Calculations on Y3TaSe7 in Cmcm with HSE yield a computed smallest direct gap of 1.109 eV. Calculations on Cd2Ge3O8 in C2/m with HSE yield a computed smallest direct gap of 3.630 eV. With HSE, we obtain for ZrPb2O2Se2 in I4/mmm, No. 139 (under uniaxial strain of +3% in the [110] direction, other dimensions fixed) a computed smallest direct gap of 2.196 eV, a hole mass (harmonic mean over directions) of 0.269 m_e, an energy relative to the unstrained cell of 12.79 meV/atom and a uniaxial stress, positive in tension of 6.445 GPa. With r²SCAN, we obtain for ordered Cs2Rb0.5K0.5Sb in P-6m2, No. 187 a computed smallest direct gap of 0.670 eV.